Simulation summary

Task: estimate the r2SCAN result for ZrTa2NbB4 in #25.
Answer: zz component of the Zr electric-field-gradient tensor in its principal axis system -2.30 ×10²¹ V/m², asymmetry parameter of the electric field gradient at Zr 0.45, magnitude of e²qQ/h at the Zr site 9.77 MHz, frequency of the uppermost Zr NQR line 2.83 MHz, zz component of the Nb electric-field-gradient tensor in its principal axis system 3.88 ×10²¹ V/m² and asymmetry parameter of the electric field gradient at Nb 0.17

Task: estimate the r2SCAN result for the 193Ir Mössbauer spectrum of Ir2FeSi in #123.
Answer: δ(Ir) relative to metallic Ir -0.22 mm/s

Task: estimate the r2SCAN+rVV10 result for Rb3Mg2PuCl9 in #164.
Answer: plutonium site moment 5.39 Bohr magnetons

Task: estimate the r2SCAN result for Sr2PtGaN in #11.
Answer: enthalpy of formation -0.82 eV per atom

Q: What does r2SCAN+rVV10 give for LiAu2Br5 in #1?
A: The hole density-of-states effective mass is 3.8 m0, the effective density of states at the valence band edge at 300 K is 1.9e+20 per cm³ and the valence-band separation Ev1 − Ev2 is 0.38 eV.

Task: estimate the r2SCAN+U+rVV10 result for Cs3TlFe2Cl8 in #5.
Answer: zz component of the Tl electric-field-gradient tensor in its principal axis system 4.28 ×10²¹ V/m², asymmetry parameter of the electric field gradient at Tl 0.85, zz component of the Fe electric-field-gradient tensor in its principal axis system 15.1 ×10²¹ V/m² and asymmetry parameter of the electric field gradient at Fe 0.53

Q: What does r2SCAN give for Zr5S8 in #166?
A: The R at λ = 450 nm is 36 %, the R at λ = 550 nm is 17 %, the R at λ = 633 nm is 15 % and the R at λ = 650 nm is 18 %.

Task: estimate the r2SCAN result for Co3Zn5 in Cmmm.
Answer: real part of the relative permittivity at 633 nm 1.3 and imaginary part of the dielectric function at 633 nm 13

Task: estimate the r2SCAN result for Ba2Au4Ga3Sb in #115.
Answer: enthalpy of formation -0.63 eV per atom

Q: What does r2SCAN+U shifted to the HSE06 gap give for Tl2MnF4 in #139?
A: The long-wavelength refractive index is 1.83, the optical dielectric constant is 3.36, the RI at 589 nm is 1.87, the double refraction at long wavelengths is 0.013, the birefringence at 589 nm is 0.017 and the Abbe value is 27.

Q: What does r2SCAN+U give for Li5Ni4FeO10 in #12?
A: The cell volume per atom is 8.5 A^3/atom.

Q: What does r2SCAN+rVV10 give for RbThSe2Cl in #11?
A: The magnitude of e²qQ/h at the Th site is 833 MHz, the frequency of the uppermost Th NQR line is 243 MHz, the zz component of the Cl electric-field-gradient tensor in its principal axis system is 3.14 ×10²¹ V/m², the asymmetry parameter of the electric field gradient at Cl is 0.03, the magnitude of e²qQ/h at the Cl site is 6.20 MHz and the frequency of the uppermost Cl NQR line is 3.10 MHz.

Task: estimate the r2SCAN result for Nb2FeIn in #123.
Answer: Nb 4d PDOS at EF (states/eV/Nb atom) 0.58, Fe 3d PDOS at EF (states/eV/Fe atom) 0.35, In 5s PDOS at EF (states/eV/In atom) 0.018 and In 5p PDOS at EF (states/eV/In atom) 0.13

Q: What does r2SCAN give for BiMgO3 in #146?
A: The Pugh's ratio B/G is 2.09, the P-wave velocity VP is 5.21 km/s, the shear-wave speed cs is 2.81 km/s, the average speed of sound is 3.14 km/s, the ΘD is 402 K and the minimum phonon thermal conductivity is 1.1 W/m-K.

Task: estimate the HSE06 result for Bi2Te in #164.
Answer: calculated Eg 0.00 eV

Q: What does r2SCAN give for CaMg2Ag in Cmcm?
A: The magnitude of e²qQ/h at the Mg site is 3.61 MHz, the frequency of the uppermost Mg NQR line is 1.02 MHz, the zz component of the Ag electric-field-gradient tensor in its principal axis system is 5.76 ×10²¹ V/m² and the asymmetry parameter of the electric field gradient at Ag is 0.60.